First-principles data

- N diffusion along the Σ5 (210)[001] symmetric tilt grain boundary in bcc W: RPBE (remark: the same calculation in r2SCAN missed its lab check) solute segregation energy from the preferred site in bulk tungsten (negative for binding) -2.76 eV